Task: estimate the RPBE ΔSCF on r2SCAN+rVV10 geometries result for a Sn atom (bonded to 4 N) of gaseous tetrakis(ethylmethylamido)tin (Sn(NEtMe)4) (free molecule).
Answer: core-level Sn 3d5/2 binding-energy shift (relative to Sn bonded to 4 C in gaseous SnMe4) 0.11 eV

Q: What does r2SCAN ΔSCF on r2SCAN+rVV10 geometries give for a Sn atom (in C6H17N3Sn; bonded to 3 N, and to O of the surface) of the adsorbed product of the step O-Sn(NMe2)3* + H → O-Sn(NMe2)2(NMeCH2)* + H2 (earlier: Sn(NMe2)4 binds at O-H and loses NMe2 as HNMe2) on α-cristobalite SiO2(101) with 4.9 single silanols per nm² (coverage 0.61 per nm²) (remark: not checked against measurements; the product may have lower forms; less sure, as electrons probably drifted into a level that the hole pulls down)?
A: The core-level Sn 3d5/2 binding-energy shift (relative to Sn bonded to 4 N in gaseous Sn(NMe2)4) is 1.18 eV and the final-state (screening) part of the Sn 3d5/2 shift (relative to Sn bonded to 4 N in gaseous Sn(NMe2)4) is -0.60 eV.